{"compound": "RuSi (ruthenium monosilicide)", "space_group": "Pm3̄m", "system": "uniaxial tension along [111] superimposed on a constant hydrostatic pressure of 8 GPa, other stress components relaxed, stress and strain relative to the hydrostatic state", "method": "DFT (r2SCAN)", "separation of the ruthenium–silicon neighbours most extended by the load at 0% applied tensile strain [Å]": 2.500, "separation of the ruthenium–silicon neighbours most extended by the load at 1% applied tensile strain [Å]": 2.525, "separation of the ruthenium–silicon neighbours most extended by the load at 2.5% applied tensile strain [Å]": 2.563, "separation of the ruthenium–silicon neighbours most extended by the load at 5% applied tensile strain [Å]": 2.625, "separation of the ruthenium–silicon neighbours most extended by the load at 7.5% applied tensile strain [Å]": 2.688}